Simulation summary

According to Boltzmann equation in the hybrid HSE06, Cu3ScSe3 [R-3] has a mean fractional phonon linewidth ⟨Γ/ω⟩ at room temperature from HSE06 of 10.8 %.
At the Boltzmann equation in the hybrid HSE06 level, stannite-type Cu2HgGeTe4 (temperature: 300) shows a mean fractional phonon linewidth ⟨Γ/ω⟩ at room temperature from HSE06 of 2.5 % and an off-diagonal share of the phonon thermal conductivity at room temperature calculated with HSE06 of 2.82 %.